Simulation summary

- NbN (space group Fm-3m), in biaxial tension in (110), equal strains in the plane, free along its normal: RPBE (remark: not checked against measurements; in r2SCAN the structure is unstable, or nearly so, even before it's strained; earlier instabilities weren't tested) ideal biaxial strength (first maximum of the true stress) 51.9 GPa, nominal equibiaxial strain at the stress maximum 26 %